Computed values

* Cu3AgPb2S4Se2 in P1: DFT (PBEsol) ΔHf -0.20 eV atom⁻¹
* ordered Cs1.5Rb0.5KP in #156: HSE06 hybrid DFT ΔHf -0.19 eV atom⁻¹
* SbGaO2S in #99: HSE06 hybrid DFT ΔHf -1.18 eV atom⁻¹
* InAuGeS4 in #82: GAM ΔHf -0.27 eV atom⁻¹
* Lu2CN2O2 in #164: r2SCAN meta-GGA ΔHf -2.41 eV atom⁻¹
* C16H28N2O2Zn in #5: r2SCAN+rVV10 ΔHf -0.24 eV atom⁻¹
* PdIn2Br4Cl2 in I4/mmm: DFT-LDA (remark: doubtful: it includes the strain energy of another functional's geometry) ΔHf -0.74 eV atom⁻¹
* Y2CBrCl in #8, ordered, space group Cm: PET-OMAD-S+D3(BJ) (machine-learned potential) ΔHf -1.61 eV atom⁻¹